Computed values

PBEsol on HSE06 geometries run on Si, Cu_i-Ge_Si pair, charge 0, spin 1/2, about C2v symmetry, nucleus: Cu with 9 Si at 2.42 to 2.76 Å and 1 Ge at 2.79 Å, part of the defect and with the most spin (remark: transition-metal guests' couplings missed their lab check; probably depends on the cell's size) finished: A_iso(⁶³Cu) = 1296 MHz, axial hyperfine parameter b of copper-63 (A∥ = a_iso + 2b) = -0.17 MHz
HSE06 run on α-quartz SiO2 (space group #154), Cu_i-Hf_Si pair, charge 0, spin 1/2, about C1 symmetry, nucleus: Cu with 2 O at 2.14 to 2.17 Å and 1 Hf at 2.61 Å, part of the defect and with the most spin (remark: transition-metal guests' couplings missed their lab check; this charge is never the stable one; much of the isotropic part may be the PAW potential's error; the orbital term is left out, and may be large) finished: A_iso(⁶³Cu) = 4276 MHz
r2SCAN on HSE06 geometries run on hexagonal La2O3 (space group P-3m1), Cu on La's site, charge +1, spin 1/2, about C1 symmetry, nucleus: Cu with 4 O at 1.84 to 1.88 Å and 2 La at 3.21 Å, part of the defect, 3.65 Å from the atom with the most spin (remark: transition-metal guests' couplings missed their lab check; a lower, rearranged state exists) finished: A_iso(⁶³Cu) = -1.24 MHz, axial hyperfine parameter b of copper-63 (A∥ = a_iso + 2b) = 1.42 MHz
DD-PBE0 on HSE06 geometries run on alpha-Al2O3 (space group R-3c), Mg on Al's site next to interstitial Cu, charge -1, spin 1/2, about C3 symmetry, nucleus: Cu with 2 Al at 2.12 to 2.35 Å and 6 O at 2.14 to 2.18 Å, part of the defect, 2.12 Å from the atom with the most spin (remark: transition-metal guests' couplings missed their lab check; this charge is never the stable one) finished: A_iso(⁶³Cu) = 2229 MHz, axial hyperfine parameter b of copper-63 (A∥ = a_iso + 2b) = 85.0 MHz
PBEsol on HSE06 geometries run on rutile GeO2, Cu_Ge, charge -2, spin 1/2, about C2h symmetry, nucleus: Cu with 6 O at 1.95 to 2.05 Å, part of the defect and with the most spin (remark: transition-metal guests' couplings missed their lab check; much of the isotropic part may be the PAW potential's error; the orbital term is left out, and may be large) finished: A_iso(⁶³Cu) = -228 MHz
HSE06 run on ZnO, Li_Zn-Cu_Zn pair, charge 0, spin 1, about Cs symmetry, nucleus: Cu with 4 O at 1.85 to 1.92 Å, part of the defect and with the most spin (remark: transition-metal guests' couplings missed their lab check; much of the isotropic part may be the PAW potential's error; the orbital term is left out, and may be large) finished: A_iso(⁶³Cu) = -275 MHz